Simulation summary

1. CaNiPN, (100)-oriented slab, ~7 Å thick, indexed on the ordered crystal's axes, outermost Ca replaced by Cd: DFT-r2SCAN work function φ 4.27 eV